Calculated properties

* BeSiN₂ [P4̄m2]: HSE06 with spin-orbit coupling where it matters, at 300 K density-of-states mass of the electrons in HSE06 0.54 mₑ
* rock-salt ThGe: GGA-PBEsol mean energy of a set of vacancies 3.43 eV
* (001)-oriented AlZn₂Cu surface [Pmm2]: r²SCAN surface energy 0.7 J/m2
* TiFe₂Sr₃O₉ [P4/mmm]: r2SCAN+U largest atomic moment 3.49 μB, magnetisation 0.54 T, size of the spin polarisation at Fermi level 92 %, lead of parallel spins over the best other order 6 meV per magnetic atom
* SrThSc2PtGeN [P4/nmm]: r²SCAN surface energy of the lowest termination of the easiest face 0.41 J/m², work function of the lowest termination of the easiest face 1.68 eV
* FeCoAl2 [I4/mmm], neutral Fe vacancy, Fe-rich: r²SCAN defect formation energy 0.6 eV
* (112̄)-oriented Al₄In₄NiZnF₃₀ surface [P1̄]: r2SCAN+rVV10 (remark: about 0.9 eV more on a face of like energy) semilocal ionisation energy 9.17 eV, semilocal electron affinity 8.03 eV
* Mo₆Ta₃RbSi₁₈N₃₆ [P6̄m2]: r²SCAN energy of formation -1.1 eV/atom
* Pd₂NaKP₄ [P1̄]: r²SCAN energy of formation -0.5 eV/atom
* ZrHfN₂IBr [P2], C at the N position: the study of a defect (r2SCAN+rVV10, against HSE06's band edges) defect's formation energy in mid-gap, under the growth that favours it 1.90 eV
* Nb₄LaKO₁₂ [Pmc2₁]: HSE calculated band gap 4.3 eV
* (112̄1)-oriented C40 TaGe₂ surface: the study of adsorption in HSE06 (starting from r2SCAN's structures) adsorption energy of H by HSE06 -0.36 eV, adsorption energy of Cl by HSE06 -1.87 eV, adsorption energy of H less that of Cl by HSE06 1.52 eV